Calculated properties

optB88-vdW//rev-vdW-DF2 predicts that CH3OH adsorbed on Mo(111) (remark: the same calculation in rev-vdW-DF2 missed its lab check) has a surface binding energy of the adsorbate, Eb (negative if bound) of -0.93 eV and a formation energy (gas-phase references: CH4, H2O, H2) of 0.22 eV.
RPBE-D3//r2SCAN+rVV10 gives OH adsorbed on amorphous SiO2 with 2.1 OSiMe3 and 2.1 OH per nm² (coverage 0.69 per nm², intact) (remark: not checked against measurements; distant slab atoms move, so it may depend on the cell's size; one small patch, and a learned potential made the glass; the surface is metastable, as it has a lower form) an adsorption energy, negative when adsorption is favourable of -0.45 eV.
rev-vdW-DF2 gives NO adsorbed on Si-terminated CoSi2(111) precovered with 2.7 O per nm² (1.12 nm² cell) (remark: this method missed its lab check on clean surfaces; the surface itself rearranges) a surface binding energy of the adsorbate, Eb (negative if bound) of -2.30 eV and an adsorption energy penalty vs. the clean surface (positive = weaker binding) of -0.56 eV.
ωB97M-V//r2SCAN+rVV10 predicts that Br2 adsorbed on hydroxylated monoclinic HfO2(-111), with 2.3 terminal OH and 2.3 bridging OH per nm² (coverage 0.76 per nm², intact) (remark: not checked against measurements) has an adsorption energy, negative when adsorption is favourable of -0.71 eV.
rev-vdW-DF2//r2SCAN+rVV10 gives atomic O adsorbed on amorphous Al2O3 with 7.2 F per nm² (coverage 0.90 per nm²) (remark: not checked against measurements; one small patch, and a learned potential made the glass; the surface is metastable, as it has a lower form; a bond of the surface opens) an adsorption energy, negative when adsorption is favourable of -2.48 eV and an adsorption energy relative to ½ O2 of 0.61 eV.
HSE06-D3//r2SCAN+rVV10 gives SiCl4 adsorbed on Si(100)-(2×1), with one NH2 and one H on each dimer, and every NH2 on the same side of the row (coverage 0.85 per nm², intact) (remark: not checked against measurements) an adsorption energy, negative when adsorption is favourable of -0.56 eV.
RPBE//rev-vdW-DF2 predicts that CH3OH adsorbed on Rh(111) precovered with 3.0 CH2CHCH2 per nm² (1.01 nm² cell) (remark: the same calculation in rev-vdW-DF2 missed its lab check on clean surfaces) has a surface binding energy of the adsorbate, Eb (negative if bound) of 0.23 eV.
r2SCAN+rVV10 predicts that Si(nPr)(OMe)3 adsorbed on Ru(0001), with a quarter layer of O in hcp hollows (2×2) (coverage 0.57 per nm², intact) (remark: not checked against measurements) has an adsorption energy, negative when adsorption is favourable of -1.67 eV.
rev-vdW-DF2//r2SCAN+rVV10 gives BMe3 adsorbed on hydroxylated monoclinic ZrO2(-111), with 4.5 bridging OH per nm² (coverage 0.75 per nm², intact) (remark: not checked against measurements; a bond of the surface opens) an adsorption energy, negative when adsorption is favourable of -0.81 eV.
RPBE-D3//r2SCAN+rVV10 gives SiMe4 adsorbed on amorphous Si3N4 with 4.3 NH2 and 4.3 NH per nm² (coverage 0.86 per nm², intact) (remark: not checked against measurements; one small patch, and a learned potential made the glass; the surface is metastable, as it has a lower form) an adsorption energy, negative when adsorption is favourable of -0.50 eV.